## CuPO<sub>3</sub> (space group #148)
r²SCAN results
calculated least direct gap slope with log volume: 2.39 eV
hydrostatic bulk modulus: 17.0 GPa

## Sr2SnO2Se2 (space group C2/m)
r²SCAN results
calculated least direct gap slope with log volume: -2.12 eV
hydrostatic bulk modulus: 56.3 GPa

## Ca2TaN3 (space group Cmc21)
r²SCAN results
calculated least direct gap slope with log volume: -1.14 eV
hydrostatic bulk modulus: 86.3 GPa